Calculated properties

Li4H4Zn4C4SeO15 (Cm) by HSE12 → calculated widest gap near the Fermi level 4.797 eV, calculated gap between filled and empty levels 4.797 eV
Y4BSe3 (Cmmm) by HSEsol → calculated band gap 0.0 eV
RhIrPt2 (F222) by SCAN+rVV10 → volume 14 Å³/atom
Zr2PtPdAl2 (P-6m2, No. 187), neutral V_{Zr}, 36-atom simulation cell by MS1 → density of states within about 0.4 eV of the Fermi level 0.605 states/eV per atom